Formula & Space group & System & Theory & Remark & Surface energy [J/m2] \\
\hline
(001)-oriented MgScNi surface & Cmcm & d$_{slab}$ = 9.4 Å & r²SCAN & - & 1.4 \\
(010)-oriented Ta$_{3}$W$_{2}$Mo surface & Cmmm & d$_{slab}$ = 20.3 Å & r²SCAN & - & 3.0 \\
Pd2Zn3Al2 & C2/m & (001) surface, 12.6 Å film & GGA-PBEsol & - & 1.7 \\
RbGdO2 & R-3m & (11-20) surface, 5.3 Å film & r²SCAN & - & 1.2 \\
(11-20)-oriented AuCu$_{5}$Sn$_{6}$ surface & P-31m & d$_{slab}$ = 10.8 Å & GGA-PBEsol & - & 0.9 \\
(110)-oriented Hf$_{5}$Fe$_{4}$Zn surface & P4/mmm & d$_{slab}$ = 6.6 Å & HSE & doubtful: it includes the strain energy of another functional's geometry & 1.9 \\
(110)-oriented Zr$_{6}$C$_{3}$N$_{2}$ surface & C2/m & d$_{slab}$ = 14.1 Å & SevenNet-l3i5 (machine-learned potential) & - & 1.8 \\
(010)-oriented Fe$_{2}$GeO$_{5}$ surface & Cmcm & d$_{slab}$ = 9.8 Å & HSE & doubtful: it includes the strain energy of another functional's geometry & 1.1 \\